crystal, system, theory, remark, net Ru atom uptake per ALD cycle at 400 °C [atoms/nm²]
"Ru thermal ALD (substrate: Ru(0001), first pulse: Ru(MeCp)2, second pulse: NH3)", "doses: 10 Pa for 2 s then 100 Pa for 10 s, with 5 s purges", a mean-field microkinetic model on optB88-vdW//rev-vdW-DF2 (worse than guessing on published processes), "this model missed its lab check; the model has no sink for the precursor's carbon, so any that stays limits growth; self-limited growth, with solid C favoured", 0.69